First-principles data

At the DFT-r2SCAN level, the (111) facet of CsCl-type ruthenium monosilicide (Pm-3m) (a half layer of Si termination above Ru) shows a specific surface energy of 2.18 J/m^2.

At the r2SCAN+U level, the (110) surface of NaGe2VO6 (C2/c) (ending in GeO over O) shows a specific surface energy of 0.85 J/m^2.

According to DFT-r2SCAN, the (110) surface of L12 Pt3In (Pm-3m) (ending in half a plane of PtIn over 2 Pt) has a specific surface energy of 1.70 J/m^2.

At the r2SCAN+rVV10 level, the (11-1) facet of vendidaite (Al2(SO4)(OH)3Cl·6H2O) (O (out of OH2) termination above H, 2 H (out of OH2) and H) shows a specific surface energy of 0.43 J/m^2.

At the DFT-r2SCAN level, the (001) surface of ZnSeO3 (Pbca) (ending in O over Zn) shows a specific surface energy of 0.44 J/m^2.

According to r2SCAN+U, the (100) facet of Cu2Mn3O8 (C2/m) (Cu termination above 2 O) has a specific surface energy of 0.62 J/m^2.

According to DFT-r2SCAN, the (112) facet of La2RuIr3P4 (P-4m2) (Ir termination above P) has a specific surface energy of 1.22 J/m^2.

According to DFT-r2SCAN, the (112) facet of CaNiGa4 (Cmcm) (Ga termination above Ni) has a specific surface energy of 1.02 J/m^2.

At the DFT-r2SCAN level, the (100) surface of SmNiO3 (Pnma) (ending in 2 O over Sm) shows a specific surface energy of 1.48 J/m^2.

According to DFT-r2SCAN, the (100) facet of ZrNi4In (F-43m) (a half layer of Zr termination above 2 Ni) has a specific surface energy of 1.92 J/m^2.

According to r2SCAN+rVV10, the (100) facet of Cd3BeTe4 (P-43m) (a half layer of Cd termination above 2 Te) has a specific surface energy of 0.51 J/m^2.

According to r2SCAN+U, the (100) facet of CsCrP2O7 (P21/c) (O termination above O) has a specific surface energy of 0.61 J/m^2.

At the DFT-r2SCAN level, the (10-1) facet of Ba2LaAg5S6 (C2/m) (Ag termination above AgS) shows a specific surface energy of 0.49 J/m^2.

At the DFT-r2SCAN level, the (010) surface of CsTaB2O6 (Pmn21) (ending in O over Cs and Ta) shows a specific surface energy of 0.49 J/m^2.

At the DFT-r2SCAN level, the (010) facet of HoWB4 (Pbam) (B termination above B and Ho) shows a specific surface energy of 2.83 J/m^2.

At the DFT-r2SCAN level, the (100) surface of CsSbClF3 (I-42m) (ending in half a plane of F over half a plane of F and Sb2Cl) shows a specific surface energy of 0.16 J/m^2.

According to DFT-r2SCAN, the (100) surface of NdNi2Sn2 (P4/nmm) (ending in NdNi2Sn2 over NdNi2Sn2) has a specific surface energy of 1.18 J/m^2.

According to DFT-r2SCAN, the (1-10) facet of LaBN2 (P-1) (N termination above B2N) has a specific surface energy of 1.08 J/m^2.

According to r2SCAN+rVV10, the (100) facet of La6Bi2Sb3Se (C2/m) (La2BiSb termination above La2SbSe) has a specific surface energy of 0.65 J/m^2.

According to DFT-r2SCAN, the (001) surface of Ba5Nb2O9(O2) (C2/c) (ending in half a plane of O over Ba) has a specific surface energy of 0.58 J/m^2.

According to DFT-r2SCAN, the (112) facet of MnFe2B4 (Immm) (B termination above FeB) has a specific surface energy of 1.98 J/m^2.

At the DFT-r2SCAN level, the (110) surface of Ti3Sn (Cmcm) (ending in Ti over Sn) shows a specific surface energy of 1.51 J/m^2.

At the DFT-r2SCAN level, the (110) surface of Ba2BiInO6 (Fm-3m) (ending in half a plane of O over Ba2BiInO2) shows a specific surface energy of 1.20 J/m^2.

According to DFT-r2SCAN, the (110) facet of ErNi4Au (F-43m) (a half layer of Ni termination above ErNi2Au) has a specific surface energy of 1.98 J/m^2.

At the DFT-r2SCAN level, the (103) facet of TbPd2Si2 (I4/mmm) (Pd termination above Si) shows a specific surface energy of 1.39 J/m^2.

At the DFT-r2SCAN level, the (100) facet of SrAu3Al2 (Pnma) (Au termination above Sr) shows a specific surface energy of 0.90 J/m^2.

At the DFT-r2SCAN level, the (110) facet of YbCu4Cd (F-43m) (a half layer of Cu termination above YbCu2Cd) shows a specific surface energy of 1.46 J/m^2.

At the r2SCAN+rVV10 level, the (110) facet of ordered Ba0.75Sr0.25S (P4/mmm) (Ba3SrS4 termination above Ba3SrS4) shows a specific surface energy of 0.46 J/m^2.

At the DFT-r2SCAN level, the (10-12) facet of TiPtAl (P63/mmc) (PtAl termination above 2 Ti) shows a specific surface energy of 1.75 J/m^2.

At the DFT-r2SCAN level, the (14-50) facet of Ti3Ni4 (R-3) (TiNi termination above TiNi2) shows a specific surface energy of 2.00 J/m^2.

At the DFT-r2SCAN level, the (103) facet of Pr6N3S4Br (Pnma) (Br (out of SBr) termination above PrS, PrBr, S, S (out of SBr) and S) shows a specific surface energy of 0.78 J/m^2.

According to r2SCAN+rVV10, the (102) facet of Bi2OSe2 (P4/nmm) (Se termination above Se and O) has a specific surface energy of 0.66 J/m^2.